Simulation summary

We ran r²SCAN on the (110) surface plane of tetragonal Mg8La (I4/mmm) (6.8 Å slab) and found that its DOS near EF (about ±0.2 eV) is 0.530 states/eV per atom.

When the (110) surface of ScZrP2 (P4/mmm) (10.5 Å film) is calculated with PET-OMAD-S (machine-learned potential), the surface energy γ is 0.87 J/m2.

We ran r2SCAN+rVV10 on a neutral missing sulfur atom (v_S) (next to 2 Nb and 1 Ni) in monoclinic NiNb2S6 (C2/m) (27-atom supercell) and found that its mean radial shift ⟨Δr⟩ of the defect's first neighbours (negative if inward) is 0.048 Å and its greatest distance moved by any host atom is 0.283 Å.

We ran HSE on tin incorporated on the indium sublattice (Sn_In) (next to 4 Sb) in tetragonal In3NSb2 (I-4m2) (on 1 of 15 sublattice sites) and found that its DOS near EF (about ±0.4 eV) is 0.134 states/eV per atom.

When orthorhombic Au2Ag3 (Immm) is calculated with MS-B86bl, the DOS near EF (about ±0.2 eV) is 0.259 states/eV per atom.

We ran r²SCAN on a neutral niobium-on-titanium antisite (Nb_Ti) in rhombohedral TiNb2Ru4Al (R-3m) (supercell size: 32 atoms, reference: pure elements) and found that its defect formation energy is 1.38 eV.

When orthorhombic PtAu5Cu6 (Immm) is calculated with r²SCAN, the DOS near EF (about ±0.4 eV) is 0.255 states/eV per atom.

When a neutral palladium-on-gold antisite (Pd_Au) in trigonal PdAuSnBi (P3m1) (36-atom supercell) is calculated with HSE, the DOS near EF (about ±0.4 eV) is 0.375 states/eV per atom.

We ran r²SCAN on hafnium incorporated on the indium sublattice (Hf_In) (site 2 of 3) in monoclinic In3Al5P6As2 (Pm) (on 1 of 6 sublattice sites) and found that its theoretical max. energy gap near EF is 1.475 eV and its theoretical occupied-unoccupied gap is 0.000 eV.

We ran vdW-DF on the (10-10) surface plane of hexagonal MgCuAs (P63mc) (7.1 Å slab) (remark: doubtful: it includes the strain energy of another functional's geometry) and found that its surface energy γ is 0.94 J/m2.

When hafnium incorporated on the tungsten sublattice (Hf_W) (site 2 of 3) in monoclinic Ta2NbW3C6 (Cm) (on 1 of 6 sublattice sites) is calculated with rSCAN, the DOS near EF (about ±0.4 eV) is 0.517 states/eV per atom.

When the (010) surface plane of monoclinic Zn5SSe2Te2 (Cm) (8.2 Å slab) is calculated with HSE, the E_vac − E_CBM is 3.27 eV.

We ran r²SCAN on platinum incorporated on the molybdenum sublattice (Pt_Mo) in Mo2GaC MAX phase (P63/mmc) (on 1 of 16 sublattice sites) and found that its substitutional energy is 0.84 eV.

We ran PET-OMat-S (machine-learned potential) on tetragonal CaLa2CBi (P4/mmm) and found that its formation energy is -0.51 eV/atom.

When bulk Ti (P63/mmc) is measured, the band gap is 0 eV (a metal, no gap). We ran HSE on the (11-20) surface plane of rhombohedral Ti (R-3m) (5.8 Å slab) and found that its theoretical E_gap is 0.00 eV.

When lead incorporated on the magnesium sublattice (Pb_Mg) in normal spinel MgAl2O4 (on 1 of 8 sublattice sites) is calculated with HSE, the theoretical max. energy gap near EF is 4.282 eV and the theoretical occupied-unoccupied gap is 4.282 eV.

We ran r²SCAN on Sb substituting for Nb in Ba3Nb2O7 (I4/mmm) (1 in 4) and found that its DOS near EF (about ±0.4 eV) is 0.284 states/eV per atom.

When tetragonal NbPt3Al2 (P4/mmm) is calculated with GGA-PBEsol, the mean atomic volume is 14.8 Å3/atom.

We ran rVV10 on monoclinic SnPtO4 (C2/m) (remark: without LO-TO splitting) and found that its ω_max(Γ) is 536 cm-1.

We ran BEEF-vdW on monoclinic ScIrGa2 (P21/m) and found that its theoretical E_gap is 0.00 eV.

We ran r²SCAN on the (010) surface plane of monoclinic FeTi2Si2 (C2/m) (7.5 Å slab) (remark: doubtful: the cells may be in different spin or electronic states, so their differences needn't come from the stated change) and found that its surface energy γ is 2.39 J/m2.

When chromium incorporated on the aluminum sublattice (Cr_Al) in CsCl-type FeAl (on 1 of 16 sublattice sites) is calculated with PBEsol+DMFT, the maximum dynamically screened moment of a d shell in the paramagnetic state is 0.508 μB and the largest instantaneous d-shell moment m_inst is 1.880 μB.

We ran r²SCAN on tetragonal BaPbTiNbO6 (I4/mmm) and found that its formation energy is -2.87 eV/atom.

When rhombohedral MgNi4P2 (R-3m) is calculated with r²SCAN, the formation energy is -0.47 eV/atom.

We ran vdW-DF2 on hydrogen incorporated on the oxygen sublattice (H_O) in cubic Ba2MgUO6 (Fm-3m) (on 1 of 18 sublattice sites) (remark: doubtful: it includes the strain energy of another functional's geometry) and found that its substitutional energy is 4.14 eV.

We ran PBEsol+D3(BJ) on selenium incorporated on the oxygen sublattice (Se_O) (site 2 of 2) in orthorhombic BeH2O2 (P212121) (on 1 of 16 sublattice sites) and found that its theoretical max. energy gap near EF is 3.828 eV and its theoretical occupied-unoccupied gap is 3.828 eV.

We ran r²SCAN on boron incorporated on the nitrogen sublattice (B_N) in marcasite-type RuN2 (on 1 of 16 sublattice sites) and found that its substitutional energy is 0.19 eV.

We ran GGA-PBEsol on tetragonal La2Ni2O5 (P42/m) and found that its mean atomic volume is 12.8 Å3/atom.

We ran HSE on silicon incorporated on the germanium sublattice (Si_Ge) in trigonal CaPtGe (P31m) (on 1 of 9 sublattice sites) and found that its DOS near EF (about ±0.4 eV) is 0.340 states/eV per atom.

We ran HSE on NbVRh2In (I4mm) and found that its mean atomic volume is 15.7 Å3/atom.

We ran GGA-PBEsol on the (010) surface of AuSnSbTe3 (P21/m) (6.4 Å film) and found that its average nearest-neighbor distance is 2.748 Å, its slab thickness between the outermost nuclei is 5.173 Å and its shortest nearest-neighbor distance is 2.573 Å.

We ran mBEEF on the (001) surface plane of monoclinic RhBi2 (9.3 Å slab) and found that its DOS near EF (about ±0.2 eV) is 0.606 states/eV per atom.